DFT results

* Y2C2F in C2/c: r2SCAN unscreened plasma energy of the conduction electrons 2.61 eV, minimum Drude plasma frequency over polarization directions 1.06 eV, lowest plasmon frequency 13.50 eV, opaque-surface solar absorptance α_sol 62 %, luminous transmittance of a 10 nm thick film 53 %, hyperbolic spectral bandwidth Δ(ħω) 0.00 eV
* Ca2PdZn16 in R3m: r2SCAN unscreened plasma energy of the conduction electrons 4.47 eV, minimum Drude plasma frequency over polarization directions 4.19 eV, lowest plasmon frequency 11.74 eV, −ε1/ε2 at 633 nm 0.67, opaque-surface solar absorptance α_sol 26 %, luminous transmittance of a 10 nm thick film 20 %